DFT results

According to r²SCAN, the recoil ejection of Hf from the surface of monoclinic HfO2(-111), initially bare, with O replaced by 2 F at 3.1 per nm² (outward kick perpendicular to the surface on the Hf atom (4 Hf-O plus 3 Hf-F surface bonds, 1.78 Å below the top atom), 1.31 nm² supercell at 0 K) has a mean Hf–O anchoring bond length, pre-kick of 2.08 angstrom, a mean Hf–F anchoring bond length, pre-kick of 2.22 angstrom, a net Bader charge of the kicked hafnium atom prior to recoil of 2.70 e, a mean Bader charge on the bonded F neighbors before the kick of -0.76 e and a mean Bader charge on the bonded O neighbors before the kick of -1.29 e.